Calculated properties

ScOBr, neutral Br vacancy in a sheet, 24-atom cell by TASK (remark: doubtful) => EA 3.3 eV
monoclinic In$_{2}$Sb$_{2}$Se$_{3}$Te$_{3}$ (space group C2/m, #12), two-dimensional crystal, 2 layers thick by r2SCAN+D3(BJ) => EA 4.7 eV
ZrTeSe4 (space group C2/m), sheet, 1 layer by TM => EA 4.6 eV
tetragonal Cs$_{2}$TlCl$_{5}$(100) slab (space group I4mm, #107), 15.4 Å thick by SOGGA => EA 4.6 eV
monoclinic Pb$_{3}$CdSSe$_{3}$(010) slab (space group Cm, #8), 6.3 Å thick by DFT-LDA => EA 4.4 eV
orthorhombic FrZnI$_{3}$(010) slab (space group Cmc2$_{1}$, #36), 7.4 Å thick by mBEEF => EA 2.5 eV
CaF2-type UN$_{2}$(111) slab, 9.0 Å thick by LDA+SOC => EA 4.9 eV
orthorhombic K$_{2}$AgVSe$_{4}$(100) slab (space group Fddd, #70), 5.9 Å thick by HISS => EA 3.1 eV
orthorhombic Na$_{3}$Ca$_{2}$TaO$_{6}$(001) slab (space group Fddd, #70), 9.8 Å thick by HSEsol => EA 0.8 eV
In4AlP4As (space group I-4m2), (100) surface, 4.1 Å film by HSE06 hybrid DFT => EA 3.4 eV
monoclinic Tl$_{2}$ZrSe$_{3}$(010) slab (space group P2$_{1}$/m, #11), 4.0 Å thick by r2SCAN+rVV10 => EA 3.6 eV
orthorhombic Rb$_{2}$PdCl$_{3}$I(110) slab (space group Amm2, #38), 8.2 Å thick by DFT (PBEsol) => EA 3.9 eV
Bi3AsS3 (space group P21/m), (010) surface, 8.2 Å film by HSE06 hybrid DFT => EA 4.3 eV
rhombohedral Hg$_{2}$Zn$_{3}$SeTe$_{4}$(11$\bar{2}$0) slab (space group R3m, #160), 4.4 Å thick by N12 => EA 3.3 eV
tetragonal Cu$_{2}$CrSe$_{4}$ (space group I$\bar{4}$2m, #121), two-dimensional crystal, 1L nanosheet by HSE06 hybrid DFT => EA 4.4 eV
monoclinic MgAgCl$_{3}$(001) slab (space group P2$_{1}$/m, #11), 17.7 Å thick by HISS => EA 3.2 eV